Calculated properties

## substrate-free ultrathin film of anatase-type TiO2 (parent space group I41/amd, (101) orientation, 6 cation layers), p(2×1) cell, clean slab
r²SCAN on r²SCAN+rVV10 geometries results
remark: not checked against measurements; these methods wrongly put other TiO2 phases below rutile
total energy referenced to the bulk rutile structure (space group P42/mnm): 94.3 meV per cation
excess energy of the underlying bulk polymorph over bulk rutile (P42/mnm): -42.5 meV per cation